Crystal, System, Functional, Remark, Shortest bond length W-W [Å], Longest bond length W-W [Å], Bond length W-O (to the adsorbate) [Å]
adsorbate-free W(110), "surface W atom (bonded to 10 W, and to O of the adsorbate; level with the adsorbate-free surface's top heavy atom; one of 6 alike) beside reacted RuO4 (split into Ru (on W) and 4 × O (on W)), surface concentration Γ = 0.88 nm⁻²", r2SCAN+rVV10, other products may be lower, 2.63, 3.19, 2.01